Calculated properties

formula & space group & functional & lowest optical phonon frequency at Γ (imaginary shown as negative) [1/cm] \\
\hline
pyrite-type PtSb2 & Pa-3 & PBEsol & 74.02 \\